{"compound": "Ta2LiNaS4", "space_group": "#164", "method": "DFT (PBEsol)", "elastic Debye temperature [K]": 390.5}
{"compound": "Y2GaGe2", "space_group": "C2/m", "method": "DFT (PBEsol)", "elastic Debye temperature [K]": 336.2}
{"compound": "Al4IrCo3", "space_group": "#47", "method": "HSE06 hybrid DFT", "elastic Debye temperature [K]": 607.3}
{"compound": "Ca3Sr2Ba4", "space_group": "#12", "method": "DFT (PBEsol)", "elastic Debye temperature [K]": 124.0}